Simulation summary

orthorhombic YAl$_8$ (Pnma, #62); DFT (r2SCAN); average partial charge on yttrium by Bader partitioning 1.46 e; average partial charge on aluminum by Bader partitioning -0.18 e